With LDA (VWN), we obtain for Nb<sub>2</sub>Co (No. 164) a total magnetic moment per atom of 0.32 μB per atom. Calculations on Nb2InSn3 (Fdd2) with r2SCAN yield a ΔH<sub>f</sub> of -0.09 eV atom⁻¹. Calculations on TiMo<sub>2</sub>TaO<sub>8</sub> (No. 187) with rev-vdW-DF2 yield an average DOS within approximately ±0.4 eV of the Fermi level of 0.270 states/eV per atom, a spin polarization ratio near the Fermi energy of -12.68 % and a largest single-site spin moment (m<sub>max</sub>) of 0.335 μ_B. With DD-RSH-CAM, we obtain for C<sub>8</sub>H<sub>10</sub>ClN<sub>3</sub>O (No. 2) (external pressure of 1.5 GPa) a computed direct gap E<sub>g</sub>,dir of 5.085 eV. Calculations on Hf<sub>3</sub>TiRh<sub>4</sub>Si<sub>4</sub> (No. 8) with PET-OMAD-S (machine-learned potential) yield a polycrystalline transverse sound velocity of 2.901 km/s and a Debye temperature derived from elastic moduli of 390.1 K. Calculations on Ti<sub>2</sub>Nb<sub>3</sub>CrN<sub>6</sub> (No. 156) with MACE-MPA-0 (machine-learned potential) (remark: without LO-TO splitting) yield a highest optical phonon frequency at Γ of 545 cm^-1. Calculations on Rb<sub>2</sub>MoBr<sub>6</sub> (No. 225) with HSE06 yield a V/N of 33.9 A^3/atom. Calculations on TiCoSi (No. 62) ((001) biaxial strain, ε = -1.6%) with PBEsol yield a V/N of 12.4 A^3/atom. Calculations on HfNbSi<sub>2</sub>C<sub>4</sub> (No. 156) with LDA (VWN) yield an average DOS within approximately ±0.2 eV of the Fermi level of 0.375 states/eV per atom. With PBEsol, we obtain for CsTaBr<sub>3</sub> (No. 194) (remark: doubtful: the k-mesh, or the interpolation on it, may be too coarse) an average DOS within approximately ±0.2 eV of the Fermi level of 0.339 states/eV per atom. Calculations on Fe2P-type dipalladium silicide (+1.5% [11-20] uniaxial strain) with SevenNet-0 (machine-learned potential) (remark: doubtful: it relaxed to a cell whose proportions differ from the given one's by over 8%) yield a strain energy of 0.554 meV/atom and a uniaxial stress σ (positive in tension) of 0.812 GPa. Calculations on Fe<sub>6</sub>GaGe<sub>2</sub> (No. 189) with PBEsol yield a K<sub>0</sub> of 170 GPa. With vdW-DF-cx, we obtain for yttrium titanium tantalum oxide (No. 163) a conduction-band effective mass of 1.74 m_0. Calculations on In5AlP5As (P3m1) with PBEsol yield a computed band gap of 0.44 eV. With LDA, we obtain for C<sub>14</sub>H<sub>12</sub>Br<sub>4</sub> (No. 2) (remark: doubtful) an orientationally averaged effective hole mass (harmonic average) of 2.221 m_0. Calculations on CoFe<sub>8</sub>Pd<sub>3</sub> (No. 10) with PBEsol yield an average DOS within approximately ±0.4 eV of the Fermi level of 1.075 states/eV per atom, a spin polarization ratio near the Fermi energy of -44.40 % and a largest single-site spin moment (m<sub>max</sub>) of 2.721 μ_B.